formula  space group  case  method  result
Cd2HgSeTe2  Imm2  (010) surface, 6.9 Å film  DFT-PBE  computed energy gap 1.05 eV
Al2CO (aluminum monoxycarbide)  P-6m2, #187  -  DFT-PBEsol  computed max. energy gap near EF 1.748 eV; computed HOMO-LUMO gap 1.748 eV